We ran a mean-field microkinetic model on optB88-vdW//rev-vdW-DF2 (worse than guessing on published processes) on thermal atomic layer deposition of Ni on Ni(111) using Ni(tmeda)Cl2 followed by CH3CH2OH (doses: 10 Pa for 2 s then 100 Pa for 10 s, with 5 s purges, tmeda: tetramethylethylenediamine) (remark: this model missed its lab check; the model has no sink for the precursor's carbon, so any that stays limits growth; no growth of Ni; that may be false, as this functional puts deposition too far uphill) and found that its net growth per cycle (GPC) of Ni at 100 °C is 0.00 atoms/nm², its net growth per cycle (GPC) of Ni at 200 °C is 0.00 atoms/nm², its net growth per cycle (GPC) of Ni at 300 °C is 0.00 atoms/nm² and its net growth per cycle (GPC) of Ni at 400 °C is 0.069 atoms/nm². When Ni(Me-amd)2/SiH2I2 thermal ALD of NiSi on Ni/Si-terminated NiSi(010) (b < a < c setting) (doses: 10 Pa for 2 s then 100 Pa for 10 s, with 5 s purges, Me-amd: N,N'-dimethylacetamidinate) is calculated with a mean-field microkinetic model on rev-vdW-DF2 (worse than guessing on published processes) (remark: this model missed its lab check; growth from the precursor alone may be false; the precursor already loosens a ligand as it lands; the model has no sink for the precursor's carbon, so any that stays limits growth; some by-products' volatility is assumed; saturation is unsure, as dense layers rebuild the surface; by-products leave only because the model's crowding weakens their binding; unlimited, CVD-like growth from an endless supply of gas, off the film's composition, with solid C favoured), the net growth per cycle (GPC) of Ni at 300 °C is 270 atoms/nm², the net growth per cycle (GPC) of Si at 300 °C is 6.4 atoms/nm², the net growth per cycle (GPC) of Ni at 400 °C is 7600 atoms/nm² and the net growth per cycle (GPC) of Si at 400 °C is 130 atoms/nm².